First-principles data

- Mn5Ru [P-62m]: r2SCAN volume per atom 11.0 A^3/atom